{"compound": "Cu3N", "space_group": "Pm-3m", "method": "DFT (r2SCAN)", "theoretical band-gap energy [eV]": 0.23, "measured": "band gap 1.75 eV"}
{"compound": "CuMgGaSe₃", "space_group": "Cm", "method": "hybrid DFT (HSE06)", "theoretical band-gap energy [eV]": 1.39}
{"compound": "LiLaSe₂", "space_group": "R3̄m", "method": "hybrid DFT (HSE06)", "theoretical band-gap energy [eV]": 2.44}
{"compound": "Cs₃AuSn₄", "space_group": "Pmmn", "method": "hybrid DFT (HSE06)", "theoretical band-gap energy [eV]": 1.07}
{"compound": "Cs₃Nb₂Cl₉", "space_group": "P6₃/mmc", "method": "hybrid DFT (HSE06)", "theoretical band-gap energy [eV]": 1.29}
{"compound": "SrAg₂MnV₂O₈", "space_group": "C2/c", "method": "r²SCAN+U", "theoretical band-gap energy [eV]": 1.99}
{"compound": "VCo₂Ni", "space_group": "R3̄m", "method": "DFT-PBEsol", "theoretical band-gap energy [eV]": 0.00}
{"compound": "YB", "space_group": "R3̄m", "method": "r²SCAN+D4", "theoretical band-gap energy [eV]": 0.00}
{"compound": "Tm₂Ru", "space_group": "I4/mcm", "method": "DFT (r2SCAN)", "remark": "4f levels left out", "theoretical band-gap energy [eV]": 0.00}
{"compound": "LiBa4CuO4(CO3)2", "space_group": "I-42m", "method": "hybrid DFT (HSE06)", "theoretical band-gap energy [eV]": 2.75}
{"compound": "TlPbPS₄", "space_group": "Pnma", "method": "hybrid DFT (HSE06)", "theoretical band-gap energy [eV]": 2.75}
{"compound": "SrCaFeTaO6", "space_group": "P21", "method": "DFT (r2SCAN)", "theoretical band-gap energy [eV]": 1.89}